{"compound": "ordered Sn0.5Ge0.5Sb2Te4", "space_group": "#12", "system": "isolated sheet, 1 monolayer", "method": "LDA", "ionization energy [eV]": 4.99}